InAl7N8 [Cm], vanadium (V, which isn't a vacancy) on Al's site, an ordered alloy, on the 4b site with 4 N neighbours at a mean 1.90 Å, with the pure elements as reservoirs by r2SCAN with HSE06 band edges (remark: not checked against measurements) → energy of defect formation with the Fermi level at the gap centre 1.66 eV, energetically most favorable charge state, Fermi level halfway between VBM and CBM 1 e
OH-terminated α-cristobalite SiO₂(101) with 4.9 single Si-OH groups per nm², band of the antisymmetric deformation of CH3 bonded to Si (4 modes per cell) at the reacting site after the step O-H* + SiMe3(NC4H8) → O-SiMe2(NC4H8)* + CH4, 1.6 nm² cell by rev-vdW-DF2 (remark: such values missed their lab check in r2SCAN+rVV10; the product may have lower forms) → intensity-weighted band center in the harmonic approximation 1408 cm⁻¹
F on O's site in amorphous In-Ga-Zn oxide (In:Ga:Zn = 3:1:2) by r2SCAN meta-GGA (remark: a learned potential made the glass; not checked against measurements; some sites trap no further electrons; some of its traps are shallow in r2SCAN, and may ionise in a larger cell) → spread (1σ) of the +1/-1 defect transition level over sites 0.38 eV
bare Cu(110), band of the antisymmetric deformation of CH3 bonded to N (4 modes per cell) at the reacting site after the step SiMe3(NMe2) → SiMe3* + NMe2*, 1.1 nm² cell by DFT (PBEsol) (remark: not checked against measurements; the product may have lower forms) → infrared band strength per cell for out-of-plane polarisation 3.2 km/mol
4H-SiC [P63mc], Mg on Si's site next to vanadium (V, which isn't a vacancy) on Si's site, 4H polytype, charge -2, spin 1/2, on the quasi-cubic site of Si and the quasi-cubic site of Si, about C1 symmetry, nucleus: Si with 4 C at 1.85 to 1.89 Å, 3.1 Å from the atom with the most spin by r2SCAN on HSE06 geometries → net unpaired spin inside the atomic Voronoi polyhedron 0.009 electrons
cyclo[CH₂CH₂CH₂CH₂CH₂CH₂CH₂CH₂]* + * → cyclo[CH₂CH₂CH₂CH₂CH₂CH₂CH₂CH]* + H* on Al/Cu-terminated CuAl(001) of the η2 phase, Miller indices referred to axes with b < c < a by rev-vdW-DF2 (remark: this method missed its lab check) → intrinsic activation energy of the surface step, from the adsorbed reactant 1.43 eV, transition-state level on the energy profile, with the gas-phase reactant as zero 0.85 eV
bare m-HfO₂(1̄11) surface, surface Hf atom (bonded to 6 O, and to Cl of the adsorbate; 1.3 Å below the adsorbate-free surface's top heavy atom; one of 4 alike) beside reacted GeCl4 (split into Cl3Ge (on Hf and O) and Cl (on Hf)), coverage 0.76 per nm² by r2SCAN ΔSCF on r2SCAN+rVV10 geometries (remark: its lab check passed, but had no case like this; its calibration, in a metal, may not carry over; other products may be lower; less sure for a transition metal in a compound) → Hf 4f7/2 core-level binding energy (CLBE, from the surface's pre-adsorption vacuum level, aligned to one measured peak) 21.68 eV
interstitial Rh in amorphous AlN, Fermi level at mid-gap by HSE06 on r2SCAN geometries (remark: not checked against measurements; a learned potential made the glass; no lower charge was tried) → most stable charge state 0.00 e
surface reaction AlH₂* → AlH* + H* over θ-CuAl₂(101) (Al/Cu termination) by optB88-vdW//rev-vdW-DF2 (remark: this method puts whole depositions too far uphill) → ΔEr (each adsorbed species calculated separately) -0.04 eV
hydroxylated α-Al₂O₃(0001) surface with 15.3 bridging OH groups per nm², C atom (in a molecule with no bond to the surface; bonded to 3 H and Si; one of 3 alike) of intact adsorbed trimethyl(pyrrolidino)silane, coverage 0.73 per nm² by HSE06 ΔSCF on r2SCAN+rVV10 geometries (remark: its lab check passed, but had no case like this) → C 1s core-level binding energy (CLBE, from the surface's pre-adsorption vacuum level, aligned to one measured peak) 288.80 eV
a 2-atom In cluster on bare InP(110), lowest form found, unreacted with the surface by rev-vdW-DF2 (remark: the same calculation in r2SCAN+rVV10 missed its lab check; the flat form isn't level) → average adatom–adatom binding energy per atom of the cluster, isolated-adatom reference (positive = attractive) 0.11 eV, E_(N−1) + E1 − EN (adsorbed clusters and isolated adatom) 0.21 eV, Eb/n relative to isolated gas-phase atoms (positive = bound) 2.08 eV
bare Ir(111), band of the rock of CH3 bonded to N (the 2nd highest in wavenumber of 3 such; one mode per cell) at the reacting site before the step NMe2* + H* → HNMe2 (earlier: HNMe2 dissociates at a bond to H), 1.0 nm² cell by rev-vdW-DF2 (remark: not checked against measurements) → infrared band strength per cell for out-of-plane polarisation 0.0 km/mol
Ga DB (As_2O back-bonded) near Al₂O₃/GaAs(001) with Ga termination, 0.8 Å into the GaAs from interface 1, the upper cation-terminated (001) face of GaAs against Al2O3, total charge 0, reaction: Ga• + H2 → Ga-H + H by HSE06 hybrid DFT (remark: one path at one site in one model; not checked against measurements) → ΔE_rxn (separated reactants → separated products) 1.40 eV
an O vacancy with added H near the interface of SiO2 on the polar faces of 4H-SiC, 3.1 Å into the amorphous SiO2 from interface 1, the Si face, (0001), of 4H-SiC against SiO2 by HSE06 hybrid DFT (remark: one site in one model; a metastable level; the passivant doesn't stay bonded at the defect; this method missed its lab check) → +3/+2 CTL referenced to the 4H-SiC VBM 0.65 eV
reactant complex of the gas-phase abstraction Ir(Me-amd)(CO)2 + OH → Ir(CH3NC(CH2)NCH3)(CO)2 + H2O, doublet; Me-amd: N,N'-dimethylacetamidinate by ωB97M-V//ωB97X-D3(BJ) (remark: not checked against measurements) → H − H(separated reactants) at 298 K -124.2 kJ/mol
BiSbTe₃ [P2/m, no. 10], Rh substitutional on Bi, an ordered alloy, in the growth that favours it most, with chemical potentials relative to the elements of -1.4 eV for Rh and -0.61 eV for Bi by r2SCAN+rVV10 with HSE06 band edges (remark: an unsure finite-size correction; the defect may not keep this charge in a larger cell; not checked against measurements) → defect formation energy at the valence band maximum (q = -1) 1.74 eV, defect formation energy at the valence band maximum (q = -2) 2.56 eV